compound, case, method, remark, average Br–Si ICOHP of added Br bonded to 1 Si [eV], "⟨ICOBI⟩(Br–Si), added Br, CN_Si = 1"
"(2×1) Si(100) with H on every dimer atom, one each, after 5.1 nm⁻² of the H is displaced by Br", cell area 1.18 nm², r²SCAN+rVV10, from a provisional projection, -6.41, 0.93